Calculated properties

| Compound | Symmetry | Case | Method | Remark | Result |
|---|---|---|---|---|---|
| monoclinic LiErO₂ | - | - | DFT (r2SCAN) | - | formation energy -3.23 eV per atom |
| orthorhombic BaMgNi₂ | Pmma | - | DFT (r2SCAN) | - | bulk modulus 38 GPa |
| monoclinic Sc₇Pt₂S₂ | C2/m | - | DFT (r2SCAN) | - | largest atomic moment 0.31 μB; magnetisation 0.00 T; size of the spin polarisation at Fermi level 0.00 %; lead of parallel spins over the best other order -11 meV per magnetic atom |
| hexagonal UFeGa | P-62m | NSP calculation | DFT (r2SCAN) | - | volume 15.9 Å³ per atom |
| bixbyite ytterbium oxide | - | - | DFT (r2SCAN) | the magnetic order is undecided | net magnetic moment 0.20 μB per atom |
| monoclinic Mo₉O₂₆ | P2/c | - | r2SCAN+U | the magnetic order is undecided | net magnetic moment 0.00 μB per atom |
| NaZr5Te10 | P-1 | - | r2SCAN+rVV10 | - | volume 31.8 Å³ per atom |
| cubic ScNi₄In | F-43m | - | DFT (r2SCAN) | - | volume 13.3 Å³ per atom |
| Zr2CdAl | P4/mmm | (111) surface | DFT (r2SCAN) | - | work function 4.18 eV |
| columbite calcium metaniobate | - | - | an optimally tuned hybrid with spin-orbit coupling | - | calculated band gap 6.08 eV |
| tetragonal Ru₂Pt | I4/mmm | - | r2SCAN+rVV10 | - | calculated band gap 0.00 eV |
| Sc2NiAg | P4/mmm | - | DFT (r2SCAN) | - | spin polarisation of the current, negative for the minority spin 0.00 %; lowest plasma frequency of any direction 5.39 eV; highest plasma frequency of any direction 5.46 eV; resistivity times mean free path 9.2 10⁻¹⁶ Ω m²; resistivity times mean free path, along the best axis 9.2 10⁻¹⁶ Ω m²; resistivity times mean free path, along the worst axis 9.2 10⁻¹⁶ Ω m² |
| tetragonal Zr₄Fe₄Ge₇(100) slab | I4/mmm | - | DFT (r2SCAN) | on the Ge side of (100), O next to Zr, H to Fe and Zr | barrier to splitting adsorbed H2O in r2SCAN 0.32 eV; energy of H2O's fragments side by side in r2SCAN -2.44 eV |
| orthorhombic ScHfAlSi₂ | Imm2 | - | DFT (r2SCAN) | - | shear modulus 91 GPa; Young's modulus 220 GPa |
| trigonal MgAl₂Si₂ | P-3m1 | - | hybrid DFT (HSE06) | - | calculated band gap 0.00 eV |
| Y16Zn7SnS32 | P-43m | (100) surface | DFT (r2SCAN) | may be polar | surface energy 0.74 J/m² |
| tetragonal Hf₂ZrN₄ | I-42d | - | DFT (r2SCAN) | - | calculated band gap 1.19 eV |
| tetragonal Cd₄Te₂SeS(110) slab | I-4 | against: CdTe | HSE06, as a correction to r2SCAN+rVV10 | - | ionisation energy by HSE06 5.99 eV; electron affinity by HSE06 4.44 eV |
| hexagonal Sr₂Sn₃O₈ | P6₃mc | - | r2SCANh | - | calculated band gap 3.48 eV |
| rhombohedral Sc₂SeS | R3m | - | DFT (r2SCAN) | - | density 4.39 g/cm³; energy above competing phases 39 meV/atom; cohesive energy 5.36 eV/atom; states at Fermi level 0.14 per eV per atom |
| tetragonal TiTa₄Nb₄ | I4/mmm | - | DFT (r2SCAN) | - | volume 17.9 Å³ per atom |
| Ag16Cu8OsO4(PO4)7 | P1 | (012) surface | DFT (r2SCAN) | perhaps lowered by a distortion | surface energy 0.51 J/m² |
| tetragonal SrEu₂Zn | P4/mmm | - | r2SCAN+rVV10 | - | density 5.25 g/cm³; energy above competing phases 30 meV/atom; cohesive energy 2.23 eV/atom; states at Fermi level 0.76 per eV per atom |
| monoclinic Hf₃Zr₂N₄ | C2/m | - | the RPA on formation and cohesion (on r2SCAN's orbitals) | - | cohesive energy by the RPA 7.18 eV per atom |